Calculated properties

* dissociation of adsorbed CNH into adsorbed CN and H on Mo(321): harmonic transition-state theory on rev-vdW-DF2 (remark: this method missed its lab check on barriers) 200 °C forward rate constant, log10(k/s⁻¹) 4.2, 300 °C forward rate constant, log10(k/s⁻¹) 5.8, 400 °C forward rate constant, log10(k/s⁻¹) 6.9, lg(k$_{rev}$/s⁻¹) at 300 °C, site-normalised, unit coverages -2.4
* dissociation of adsorbed Ru(CH$_{2}$CHCH$_{2}$) into adsorbed Ru(CH$_{2}$CCH$_{2}$) and H on Ru(0001): harmonic transition-state theory on rev-vdW-DF2 (remark: this method missed its lab check on barriers) 200 °C forward rate constant, log10(k/s⁻¹) 8.0, 300 °C forward rate constant, log10(k/s⁻¹) 8.7, 400 °C forward rate constant, log10(k/s⁻¹) 9.2, lg(k$_{rev}$/s⁻¹) at 300 °C, site-normalised, unit coverages 7.1
* reaction Cu(hfac)(vtms)* → Cu(vtms)* + hfac* on Al-terminated θ-CuAl2(001), hfac: hexafluoroacetylacetonate, vtms: vinyltrimethylsilane, SiC5H12: harmonic transition-state theory on rev-vdW-DF2 (remark: this method missed its lab check on barriers; the barrier may be too low, as DFT didn't follow the whole path; it probably has a faster way to split) 200 °C forward rate constant, log10(k/s⁻¹) 11.5, 300 °C forward rate constant, log10(k/s⁻¹) 11.7, 400 °C forward rate constant, log10(k/s⁻¹) 11.9, base-10 logarithm of the reactive sticking coefficient at 300 °C 0.0
* the reaction Ir(Me-amd)* → Ir* + Me-amd* on Ir(111), Me-amd: N,N'-dimethylacetamidinate: harmonic transition-state theory on optB88-vdW//rev-vdW-DF2 (remark: the same calculation in rev-vdW-DF2 missed its lab check on barriers) 200 °C forward rate constant, log10(k/s⁻¹) 5.0, 300 °C forward rate constant, log10(k/s⁻¹) 6.0, 400 °C forward rate constant, log10(k/s⁻¹) 6.8, lg(k$_{rev}$/s⁻¹) at 300 °C, site-normalised, unit coverages 9.9